First-principles data

At the rev-vdW-DF2 level, the reaction Ti(N(CH3)2)2(NH2)Cl2* → Ti(N(CH3)2)2(NH2)Cl* + Cl* on N/Ti-terminated TiN(100) (remark: this method puts whole depositions too far uphill) shows a ΔrE for separately adsorbed species of -0.11 eV.
At the transition-state theory on ωB97M-V//r2SCAN+rVV10 level, the reaction O-HfCl3* + MeNH2 → O-HfCl2(NHMe)* + HCl (co-reactant's ligand exchange; following O-H* + HfCl4 → O-HfCl3* + HCl; the grafted Hf is bonded to one O and one OH of the surface) on α-cristobalite SiO₂(101) surface with a single-silanol density of 4.9 nm⁻² (1.63 nm² cell) (remark: r2SCAN+rVV10 missed its lab check on barriers; a lower path may exist; the products lie above the transition state; the saddle may be that of another motion) shows a log10 of the reaction rate per free site in s⁻¹ from the gas at 1 Torr and 300 °C of -2.8, a log10 of the reaction rate per free site in s⁻¹ from the gas at 1 Torr and 400 °C of -1.9, a log10 of the surface reaction rate constant in s⁻¹, starting from the adsorbed state, at 100 °C of -11.2, a log10 of the surface reaction rate constant in s⁻¹, starting from the adsorbed state, at 200 °C of -5.7, a log10 of the surface reaction rate constant in s⁻¹, starting from the adsorbed state, at 300 °C of -2.1 and a log10 of the surface reaction rate constant in s⁻¹, starting from the adsorbed state, at 400 °C of 0.4.
At the PBE0-D3(BJ) level, the gas-phase reaction MoO2Cl2(NHMe2) → MoO2Cl2 + HNMe2 (remark: this method missed its lab check) shows an enthalpy of bond dissociation at 298 K of 88.5 kJ/mol and a reaction entropy at 298 K and 1 bar of 173 J/(mol K).
At the r2SCAN+rVV10 level, the reaction Hf(NMe2)4 → HfC8H24N4(H)* (in which the surface's O-H bond parts, with what it took from the surface in brackets; Hf(NMe2)4 = tetrakis(dimethylamido)hafnium) at a full inhibitor layer of methanesulfonic acid (bound by MeSO3H + OH* → CH3SO3* + H2O; 4.2 per nm²) on a-HfO₂ with a surface OH coverage of 6.7 per nm² (1.19 nm² cell) (remark: one patch of a glass that a learned potential made; other bonds change too) shows a Bader charge on the reacting O atom in the transition state of -1.33 e, a Bader charge on the reacting H atom in the transition state of 0.57 e and a Bader charge on the reacting N atom in the transition state of -1.21 e.